DFT results

## Rb2BaNp2S7 [I4/mmm, tetragonal]
r2SCAN+rVV10 results
minimum Np–S interatomic distance: 2.44 angstrom
minimum Rb–S interatomic distance: 3.33 angstrom
minimum Ba–S interatomic distance: 3.49 angstrom

## SrAg2SnSe2S2 [C2, monoclinic]
r2SCAN+rVV10 results
bulk modulus B: 43 GPa

## Ba2InBi2 [P4/mbm, tetragonal]
r2SCAN+rVV10 results
ωp: 2.49 eV
Fermi velocity vF (rms): 4.76 ×10⁵ m/s
ρ·λ: 41.4 ×10⁻¹⁶ Ω m²
minimum plasma energy ħω_p: 1.91 eV
maximum plasma frequency: 3.36 eV
electrical resistivity times electron mean free path (ρ·λ) for transport along the best axis: 24.5 ×10⁻¹⁶ Ω m²

## Pd9InGa2 [P4/mmm, tetragonal]
r2SCAN meta-GGA results
magnitude of CQ(Ga): 1.03 MHz
frequency of the uppermost Ga NQR line: 0.513 MHz

## La6CP2S3 [C2/m, monoclinic]
r2SCAN+rVV10 results
second-order elastic constant C44: 78.8 GPa
second-order elastic constant C55: 41.9 GPa
second-order elastic constant C66: 36.6 GPa
second-order elastic constant C15: 19.6 GPa
second-order elastic constant C25: -10.0 GPa
second-order elastic constant C35: -7.2 GPa

## CaScTiPt2 [I-4m2, tetragonal]
r2SCAN meta-GGA results
bulk modulus B: 107 GPa

## Ca2Pd3PtSn4 [P-4m2]
r2SCAN meta-GGA results
unscreened free-electron (Drude) plasma energy: 5.11 eV
lowest unscreened intraband plasma energy over electric-field directions: 3.34 eV
lowest plasmon energy: 12.03 eV
plasmonic FOM (−Re ε/Im ε) at 633 nm: 1.2
opaque-surface solar absorptance α_sol: 32 %
luminous transmittance T_lum for a 10 nm thin film: 45 %

## Rb2SnTe2Se [P-1, triclinic]
r2SCAN+rVV10 results
theoretical bandgap energy: 1.77 eV

## Mn2CoNi2PtAl2 [P-4m2, tetragonal]
r2SCAN meta-GGA results
absorption cross section per unit volume of a small sphere in water from 400 to 700 nm: 18 μm²/μm³
absorption cross section per unit volume of a small sphere in water from 700 to 1350 nm: 9.3 μm²/μm³

## MnSnO3 [R-3c, rhombohedral]
r2SCAN+U results
hole effective mass in the ab plane: 2.0 mₑ

## Pd8Pt2Sn [C2/m, monoclinic]
r2SCAN meta-GGA results
ε2^inter(0.5 eV): 143
ε2^inter(0.75 eV): 81
ε2^inter(1 eV): 54
ε2^inter(1.25 eV): 38
ε2^inter(1.5 eV): 29
ε2^inter(2 eV): 18

## Y2Au3Zn4Al [P-4m2, tetragonal]
r2SCAN meta-GGA results
ωp: 5.76 eV
Fermi velocity vF (rms): 7.35 ×10⁵ m/s
ρ·λ: 11.4 ×10⁻¹⁶ Ω m²
minimum plasma energy ħω_p: 4.40 eV
maximum plasma frequency: 6.33 eV
electrical resistivity times electron mean free path (ρ·λ) for transport along the best axis: 9.48 ×10⁻¹⁶ Ω m²